[r²SCAN+D3] amorphous As40S60 (remark: a learned potential made the glass): formation energy = -0.0598 eV/atom
[r²SCAN+rVV10] 35.7In2O3·57.1SnO2·7.1Ga2O3 glass (remark: a learned potential made the glass): density = 6.655 g/cm³, Young's modulus = 120 GPa, mean coordination of the cations = 5.65, mean bond length = 2.102 Å, formation energy = -1.81 eV/atom
[r²SCAN+rVV10] amorphous Si85B15 oxynitride with 85% N (remark: a learned potential made the glass): density = 2.901 g/cm³, Young's modulus = 222 GPa, mean coordination of the cations = 3.88, mean bond length = 1.698 Å, formation energy = -1.27 eV/atom
[r²SCAN with HSE06's shift] Ge21Te79 glass (remark: a learned potential made the glass; this method failed a lab check: Tauc gap, between like materials): calculated Tauc gap = 0.596 eV
[r²SCAN with HSE06's shift] 72.8HfO2·15.6Y2O3·11.6SiO2 glass (remark: a learned potential made the glass): calculated Tauc gap = 5.62 eV, refractive index at 633 nm = 2.008
[r²SCAN+rVV10] Si21C38N27H14 glass (mass density 2.864 g cm⁻³) (remark: a learned potential made the glass): Young's modulus = 271 GPa, mean coordination = 3.41, mean bond length = 1.633 Å, formation energy = -0.257 eV/atom, pressure = 9.7 GPa
[r2SCAN] non-crystalline Fe61Co19W5B15 (remark: a learned potential made the glass): density = 8.472 g/cm³, mean coordination = 12.4, mean bond length = 2.507 Å, formation energy = 0.0819 eV/atom
[r²SCAN+rVV10] amorphous Si71B29 at 2.442 g/cm³ (remark: a learned potential made the glass): Young's modulus = 148 GPa, mean coordination = 4.40, mean bond length = 2.161 Å, formation energy = 0.308 eV/atom, pressure = 0.19 GPa
[r²SCAN with HSE06's shift] 54.3HfO2·26.6TiO2·12.8SiO2·6.4Ta2O5 glass (remark: a learned potential made the glass): calculated Tauc gap = 4.49 eV, refractive index at 633 nm = 2.064
[r²SCAN+rVV10] 72.2SnO2·11.2Ga2O3·7.1In2O3·9.5ZnO glass (remark: a learned potential made the glass): density = 6.438 g/cm³, Young's modulus = 125 GPa, mean coordination of the cations = 5.56, mean bond length = 2.050 Å, formation energy = -1.79 eV/atom
[r2SCAN] 51HfO2·40ZrO2·9SrO glass (remark: a learned potential made the glass): static dielectric constant = 19.1
[r2SCAN] 77SnO2·23HfO2 glass (remark: a learned potential made the glass): static dielectric constant = 15.4